Computed values

Calculations on monoclinic LiErO₂ (P2₁/c) with r²SCAN yield an isochoric specific heat at 298 K of 0.382 J/(g K).